First-principles data

[r2SCAN+rVV10] RuPS (P213): largest atom-resolved magnetic moment = 0.46 μB, μ_0M = 0.19 T, abs((N_↑ − N_↓)/(N_↑ + N_↓)) at E_F = 21 %, energy advantage of parallel spin alignment over the best alternative arrangement = 6 meV per magnetic atom